Calculated properties

With HISS, we obtain for a pair made of the H interstitial and a Si-on-Al substitution in alpha-aluminum(III) oxide [R-3c, No. 167] (spin state with total moment 1 μB for defect charge +1 and 0 μB for defect charge 0, metastable form of the defect at charge +1) (remark: one charge is never the lowest (negative U); such barriers missed their lab check, and real ones can be far lower) a classical e⁻ capture barrier (CCD curve crossing, q_initial = +1) of 0.45 eV, a non-radiative electron-capture barrier by Marcus theory, starting from charge state +1 of 0.36 eV, a classical activation energy for hole capture at charge 0, from the CC diagram of 0.96 eV and a Marcus barrier for hole capture in charge state 0 of 0.32 eV. With DFT-r2SCAN, we obtain for a pair made of the N interstitial and a Ti-on-Hf substitution in monoclinic hafnium(IV) oxide [P21/c, No. 14] (spin state with total moment 0 μB for defect charge -1 and 1 μB for defect charge -2, metastable form of the defect at charge -2) (remark: one charge is never the lowest (negative U); one vibration describes it poorly; such barriers missed their lab check, and real ones can be far lower) a classical e⁻ capture barrier (CCD curve crossing, q_initial = -1) of 0.00 eV and a non-radiative electron-capture barrier by Marcus theory, starting from charge state -1 of 0.00 eV. With HISS, we obtain for a pair made of a Zr vacancy and an O vacancy in ordered Hf0.5Zr0.5O2 [Pc, No. 7] (O site, 1 Hf + 2 Zr neighbours at a mean 2.11 Å, net moment 0 μB at charge -2 and 1 μB at charge -3) (remark: such barriers missed their lab check, and real ones can be far lower) a classical e⁻ capture barrier (CCD curve crossing, q_initial = -2) of 0.04 eV and a non-radiative electron-capture barrier by Marcus theory, starting from charge state -2 of 0.04 eV. With DFT-r2SCAN, we obtain for a Mn-on-Ti substitution in anatase titanium(IV) oxide [I41/amd, No. 141] (μ_tot(q = -1) = 4 μB, μ_tot(q = -2) = 5 μB) (remark: the carrier changes its orbital on the way; one charge would lose its carrier to a band; from an extrapolated curve; such barriers missed their lab check, and real ones can be far lower) a classical e⁻ capture barrier (CCD curve crossing, q_initial = -1) of 0.31 eV and a non-radiative electron-capture barrier by Marcus theory, starting from charge state -1 of 0.28 eV. Calculations on a pair made of an O vacancy and a C-on-O substitution in quartz (silicon(IV) oxide) [P3221, No. 154] (μ_tot(q = +2) = 0 μB, μ_tot(q = +1) = 1 μB) with DFT-HSE06 (remark: an unsure charge correction; such barriers missed their lab check, and real ones can be far lower) yield a classical activation energy for hole capture at charge +1, from the CC diagram of 0.00 eV and a Marcus barrier for hole capture in charge state +1 of 0.00 eV. With DFT-r2SCAN, we obtain for interstitial C in monoclinic ZrO2 [P21/c] (net spin 1 μB at charge -3 and 0 μB at charge -4, in a metastable form at charge -3) (remark: one charge is never the lowest (negative U); the same atoms are lower as another defect; such barriers missed their lab check, and real ones can be far lower) a classical e⁻ capture barrier (CCD curve crossing, q_initial = -3) of 0.01 eV and a non-radiative electron-capture barrier by Marcus theory, starting from charge state -3 of 0.01 eV. With DFT-HSE06, we obtain for Sn on Ga's site next to interstitial F in InGaZnO4 [P2/m] (with its cations ordered, net spin 1 μB at charge +1 and 0 μB at charge 0) (remark: one vibration describes it poorly; such barriers missed their lab check, and real ones can be far lower) a classical e⁻ capture barrier (CCD curve crossing, q_initial = +1) of 0.04 eV. Calculations on Y on Ge's site in rutile GeO2 [P42/mnm] (net spin 1 μB at charge 0 and 0 μB at charge -1) with DD-r2SCAN (remark: the carrier changes its orbital on the way; such barriers missed their lab check, and real ones can be far lower) yield a classical e⁻ capture barrier (CCD curve crossing, q_initial = 0) of 1.09 eV. Calculations on S on C's site next to interstitial N in 4H-SiC [P63mc] (on the hexagonal site of C, net spin 0 μB at charge +1 and 1 μB at charge 0, in a metastable form at charge 0) with DD-r2SCAN (remark: one charge is never the lowest (negative U); such barriers missed their lab check, and real ones can be far lower) yield a classical activation energy for hole capture at charge 0, from the CC diagram of 2.30 eV. Calculations on a P-on-O substitution in wurtzite zinc monoxide [P63mc, No. 186] (spin state with total moment 0 μB for defect charge +5 and 1 μB for defect charge +4, metastable form of the defect at charge +5) with DD-r2SCAN (remark: it has rearranged away from the named sites; the same atoms are lower as another defect; one charge is never the lowest (negative U); an unsure charge correction; such barriers missed their lab check, and real ones can be far lower) yield a classical activation energy for hole capture at charge +4, from the CC diagram of 0.03 eV. With DFT-r2SCAN, we obtain for a Re-on-Ga substitution in beta-gallium sesquioxide [C2/m, No. 12] (Ga sublattice position coordinated by 6 O atoms, mean separation 2.00 Å, total spin magnetization 0 μB (charge state +4), 1 μB (charge state +3), metastable state of the +4 defect) (remark: one charge would lose its carrier to a band; the host also self-traps holes; such barriers missed their lab check, and real ones can be far lower) a classical activation energy for hole capture at charge +3, from the CC diagram of 0.34 eV and a Marcus barrier for hole capture in charge state +3 of 0.33 eV. Calculations on a pair made of a Mg-on-Ga substitution and a Be-on-Ga substitution in α-gallium mononitride (μ_tot(q = -1) = 1 μB, μ_tot(q = -2) = 0 μB) with HISS (remark: the pair isn't bound at some charges; from an extrapolated curve; such barriers missed their lab check, and real ones can be far lower) yield a classical activation energy for hole capture at charge -2, from the CC diagram of 0.16 eV.